First-principles data

[LDA on r2SCAN+rVV10 geometries] a free-standing (110) film of 6 cation layers cut from rutile (P42/mnm) TiO2, 2×1 cell, bare, doped with 1 Sr for Ti and 1 O vacancy per 38 Å² cell, dopants in the middle layers (remark: not checked against measurements): solution energy (taking up rock-salt SrO and giving off rutile TiO2) = 1.021 eV per Sr, abs. change in face-to-face E_vac offset (doped vs. undoped) = 0.46 eV